DFT results

With optB88-vdW//rev-vdW-DF2, we obtain for the reaction cyclo[C(CH3)(O)CHCHCHCH]* → cyclo[C(CH3)(O)CHCCHCH]* + H* on Rh(100) (remark: the same calculation in rev-vdW-DF2 missed its lab check) an intrinsic activation energy of the surface step, from the adsorbed reactant of 1.00 eV.
With r²SCAN+rVV10//rev-vdW-DF2, we obtain for CH₃CH(CH₃)OH(ads) → CH₃CH(CH₂)OH(ads) + H(ads) on acetylacetonate-covered Ir(111) (3.1 ligands/nm²) (1.61 nm² cell, acac: acetylacetonate) (remark: the same calculation in rev-vdW-DF2 missed its lab check on clean surfaces' barriers; the layer has a lower arrangement that the search missed; the layer rearranges into a higher form than its reference, and a lower one may exist; the search may have missed a lower arrangement of the layer) an intrinsic activation energy of the surface step, from the adsorbed reactant of 1.38 eV and a transition-state level on the energy profile, with the gas-phase reactant as zero of 0.58 eV.